At the r2SCAN+U+rVV10 level, FeSbP<sub>2</sub>O<sub>8</sub> (space group No. 11) shows an EFG tensor eigenvalue V<sub>zz</sub> for Fe of 9.59 ×10²¹ V/m², an iron electric field gradient (EFG) asymmetry parameter of 0.88, an EFG tensor eigenvalue V<sub>zz</sub> for Sb of -33.7 ×10²¹ V/m², an antimony electric field gradient (EFG) asymmetry parameter of 0.26, a magnitude of e²qQ/h at the Sb site of 442 MHz and a maximum antimony nuclear quadrupole resonance (NQR) frequency of 131 MHz.